First-principles data

bare (111)-oriented silver surface, ordered monolayer of the carboxylic acid C19H38O2 (R-COOH → RCOO* + ½ H2, R = octadecyl), 4.63 molecules/nm², 1 per cell / rev-vdW-DF2 / number of gauche defects in the tails: 0 per cell / average number of bonds to the surface: 3 per molecule / avg. bond length, adsorbate O to substrate Ag: 2.35 Å
reaction Ru(C6H6)(chd)* → Ru(cyclo[CH2CHCHCHCHCH])(C6H6)* + H* on Ru(0001) precovered with 7.5 NH per nm², 1.59 nm² cell, chd: 1,3-cyclohexadiene / rev-vdW-DF2 / transition-state C–H bond length for the bond being broken: 1.62 Å / abs(ν$_{imag}$) at the TS, rigid slab: 930 1/cm / q$_{Bader}$(ads) at the TS: -0.17 e / ΔZPE‡ (forward): -0.20 eV
solid Bi(Me)3, molecular crystal, sp. gr. P$\bar{1}$, Z(primitive) = 2 / rev-vdW-DF2 (remark: this method missed its lab check on differences between like compounds) / ZPE(gas) − ZPE(crystal): -1.7 kJ mol⁻¹
amorphous TiO2 with 4.1 OH per nm², reaction [C6H5N]H* + Ti(NMe2)4 → [C6H5N]Ti(NMe2)3* + HNMe2 (Ti(NMe2)4 = tetrakis(dimethylamido)titanium) at a full inhibitor layer of aniline (bound by aniline + OH* → C6H6N* + H2O; 2.7 per nm²), 1.46 nm² cell, gas at 10 Pa / transition-state theory on HSE06-D3(BJ)//r2SCAN+rVV10 (remark: not checked against measurements; one patch of a glass that a learned potential made; with estimated vibrations) / common logarithm of the forward reaction rate coefficient (per second, from the adsorbed state) at 250 °C: -4.3
a-InGaZnO$_4$ (cooling rate 270 K/ps), 24 In atoms, defect-free quenched configuration #3 / DFT-r2SCAN (remark: not checked against measurements; a learned potential made the glass) / initial-state In 1s core-level shift (CLS) from the mean binding energy of all In sites, averaged over the 12 with 5 O nearest neighbours: 0.11 eV / initial-state In 1s core-level shift (CLS) from the mean binding energy of all In sites, averaged over the 12 with 6 O nearest neighbours: -0.10 eV
gas-phase dissociative electron attachment e⁻ + GaF3(OMe2) → GaF2(OMe2)⁻ (as loosely held pieces) + F / B2GP-PLYP-D3(BJ)//ωB97X-D3(BJ) (remark: not checked against measurements) / 0 K thermochemical threshold energy: 3.33 eV
gas-phase reaction NbF → Nb + F / CCSD(T)//PBE0-D3(BJ) (remark: not checked against measurements; spin-orbit coupling is treated only roughly) / DH_298 (bond dissociation enthalpy): 563.6 kJ mol⁻¹
diamond cubic elemental silicon [Fd$\bar{3}$m, No. 227], Cu interstitial complexed with an Al substitutional, charge 0, atom: Cu with 1 Al at 2.37 Å and 9 Si at 2.48 to 2.85 Å, part of the defect / PBEsol ΔSCF on r2SCAN geometries (remark: such values missed their lab check, which had only other elements; one k-point can split like atoms by about 0.3 eV) / Cu 2p core-level binding energy shift relative to interstitial Cu in charge state +1: -0.52 eV
Be/O co-substituted wurtzite GaN (4.17% of cation sites Be, 4.17% of anion sites O), stress-free, single Ga$_{46}$Be$_2$N$_{46}$O$_2$ special quasirandom structure, lowest-barrier path found without constraints for polarization reversal in 48 formula units / HSE06 on r2SCAN+rVV10 geometries (remark: not checked against measurements) / activation barrier for ferroelectric switching: 107.2 meV per formula unit
gaseous ZrHF2, name: difluorohydridozirconium / binary-encounter-Bethe (BEB) theory on Hartree-Fock orbitals with an ωB97M-V threshold (remark: not checked against measurements; Hartree-Fock's electronic state may differ from DFT's) / total electron-impact ionization cross section at 10 eV: 0.234 Å² / total electron-impact ionization cross section at 12 eV: 0.494 Å² / total electron-impact ionization cross section at 15 eV: 1.12 Å² / total electron-impact ionization cross section at 20 eV: 2.20 Å² / total electron-impact ionization cross section at 30 eV: 4.07 Å² / total electron-impact ionization cross section at 50 eV: 5.67 Å²
monoclinic hafnium(IV) oxide [P2$_1$/c, No. 14], N interstitial complexed with S replacing O, charge -3, on the O site with 3 Hf at 2.04 to 2.14 Å, atom: N with 4 Hf at 2.06 to 2.16 Å and 3 O at 2.41 to 2.59 Å, part of the defect / HSE06 ΔSCF on r2SCAN geometries (remark: such values missed their lab check) / N 1s core-level binding energy shift relative to substitutional N on the O site in charge state -1: -0.63 eV
amorphous oxide with a metal composition of In:Ga:Zn = 10:1:1, O atom (bonded to 4 In; 3.11 Å from the defect) at an O vacancy holding one H (charge +1; as H on metal; the missing O was bonded to 4 In; nearest metals In at 2.0 Å, In at 2.3 Å, In at 2.6 Å, In at 2.7 Å and Ga at 3.4 Å) / DFT-r2SCAN (remark: not checked against measurements; a learned potential made the glass; without the cell's charged background, about 0.2 eV higher per unit of positive charge; with the core hole its sign may differ) / initial-state contribution to the O 1s binding energy shift from the average over O atoms in the defect-free film: 0.18 eV / O 1s binding energy shift in the initial-state approximation, relative to the same atom without the defect: -0.03 eV
reaction Al(C2H5)2(Cp)* → Al(C2H5)2* + (Cp)* on Al-terminated RuAl(100) / RPBE//rev-vdW-DF2 (remark: this method puts whole depositions too far uphill) / reaction energy for separately adsorbed reactants and products: -0.15 eV
amorphous Al$_2$O$_3$ with 7.2 OH per 100 Å² of surface, reaction [C6H5S]* + MoCl5 → Cl* + [C6H5S]MoCl4 at a full inhibitor layer of benzenethiol (bound by PhSH + OH* → C6H5S* + H2O; 2.7 per nm²), supercell area of 1.11 nm² / HSE06-D3(BJ)//r2SCAN+rVV10 (remark: not checked against measurements; a higher saddle may lie on the way; a lower path may exist; one patch of a glass that a learned potential made; the slab has a lower form; the top may be a constrained point on the way into the layer) / transition-state level, with the zero of energy at the separated reactants: -0.77 eV
CaAu$_2$Ge$_2$ [I4/mmm, No. 139], geometry optimized at the r²SCAN level / PBEsol + Boltzmann transport with a constant relaxation time (remark: the same calculation in r2SCAN missed its lab check on Hall coefficients for a constant mean free path) / ordinary R$_H$ at 295 K (H ∥ a, low-field limit, negative if electron-like): 1.72 ×10⁻¹⁰ m³/C / R$_H$ (ordinary, B → 0, B ∥ c, T = 295 K, negative if electron-like): -0.509 ×10⁻¹⁰ m³/C / directional mean of the ordinary Hall coefficient for ω$_{cτ}$ ≪ 1 at 295 K (R$_H$ < 0 for electrons): 0.976 ×10⁻¹⁰ m³/C
quartz (silicon(IV) oxide) [P3$_2$21, No. 154], Mg replacing Si complexed with B replacing Si, charge -2, spin 1/2, about C1 symmetry, nucleus: O with 1 B at 1.45 Å and 1 Si at 1.59 Å, 2.3 Å from the atom with the most spin / DFT-HSE06 / ¹⁷O HFC principal value A$_{ii}$ (lowest in magnitude): -7.22 MHz / principal component of A(¹⁷O) with the second-largest magnitude: -7.66 MHz / ¹⁷O A-tensor eigenvalue of largest magnitude: -37.8 MHz / core-polarization contribution to the ¹⁷O isotropic hyperfine coupling constant: 7.92 MHz
W(110) with its terrace covered by 3.5 I per nm², etch step *WI + *I → WI2(g) (the W is an adatom, and takes I from the terrace), cell area 1.13 nm² / rev-vdW-DF2//r2SCAN+rVV10 (remark: not checked against measurements; another form of the site takes a further ligand with no barrier; the open-shell product is less sure) / energy of reaction with the products at infinite separation: 7.40 eV
bare beta-Ga$_2$O$_3$(010), reaction Ga* + 3 HCl(g) + NH3(g) → Ga vacancy holding 3 H + GaCl3(NH3)(g) at a top Ga atom (originally bonded to 3 O), cell area 1.37 nm² / rev-vdW-DF2//r2SCAN+rVV10 (remark: not checked against measurements; the surface is metastable, as it has a lower form) / energy change of the overall reaction per etched atom: -5.00 eV
a-Si$_2$N$_2$O (NH$_2$: 1.7 nm⁻², OH: 3.4 nm⁻², NH: 3.4 nm⁻²), reaction N-H* + HfCl4 → N-HfCl3* + HCl, supercell area of 1.18 nm² / ωB97M-V//r2SCAN+rVV10 (remark: r2SCAN+rVV10 missed its lab check on barriers; a lower path may exist; includes a surface proton's move; its edge-sharing tetrahedra may be unusually reactive; one patch of a glass that a learned potential made; the slab has a lower form) / activation barrier from the adsorbed state: 1.69 eV
an isolated pair of neutral F and Re atoms, lowest electronic state found / scalar-relativistic r2SCAN / HOMO energy at 0.2 Å: -5.08 eV / HOMO energy at 0.25 Å: -5.16 eV / HOMO energy at 0.3 Å: -4.63 eV / HOMO energy at 0.35 Å: -4.12 eV / HOMO energy at 0.4 Å: -4.15 eV / HOMO energy at 0.45 Å: -4.13 eV
surface reaction SiCl$_3$N(CH$_3$)$_2$* → SiCl$_2$N(CH$_3$)$_2$* + Cl* on the Si-terminated PtSi(011) surface (axes b < a < c) / r2SCAN+rVV10//rev-vdW-DF2 (remark: the same calculation in rev-vdW-DF2 missed its lab check) / activation barrier relative to the adsorbed reactant: 0.58 eV / E$_{TS}$ relative to the gas-phase reactant: -0.55 eV
W lattice-matched in-plane to an Rh(100) substrate / rev-vdW-DF2 (remark: the same calculation in r2SCAN+rVV10 missed its lab check on wetting) / per-atom energy of deposited monolayer 1 relative to the unstrained bulk metal (negative if the film wets the substrate): 0.50 eV / film growth energy per atom for monolayer 2, referenced to the relaxed bulk metal: 0.05 eV / film growth energy per atom for monolayer 3, referenced to the relaxed bulk metal: 0.47 eV / excess surface energy of the monolayer-covered substrate over the bare substrate, bulk-metal reference: 1.10 J m⁻² / E$_b$(1 ML) = (E$_{slab}$ + N E$_{atom}$ − E$_{ML}$/slab)/N: 8.23 eV / energy cost per atom of placing the first monolayer in the second layer, with the substrate's top layer above it: -1.17 eV
gaseous Zr(CH2SiMe3)Cl3, name: trichloro(trimethylsilylmethyl)zirconium / r2SCAN-D4//ωB97X-D3(BJ) (remark: not checked against measurements) / vertical ionization energy: 9.25 eV / adiabatic IP (cation undergoes rearrangement): 8.65 eV / vertical electron affinity (VEA): 0.56 eV / electron affinity E(optimized neutral) − E(optimized anion): 1.19 eV / first VDE of the corresponding monoanion: 1.75 eV
(100) face of iridium with one titanium atom incorporated substitutionally in its first atomic layer / r2SCAN+rVV10 on rescaled rev-vdW-DF2 geometries (remark: the same calculation in rev-vdW-DF2 missed its lab check on pure metals; the real surface reconstructs, unlike this one) / E$_{sub}$ (Ti replacing Ir, solid Ti and Ir as references): -2.44 eV / segregation energy ΔE$_{seg}$ referenced to a like site 3.8 Å beneath the surface (negative values favour this site): 0.14 eV